Simulation summary

- Ca4Ru2CoIrSn8 in No. 8: HSE (remark: doubtful: it includes the strain energy of another functional's geometry) mixing energy relative to Ca2RuIrSn4 and Ca2RuCoSn4 in the Amm2 structure 0.095 meV/atom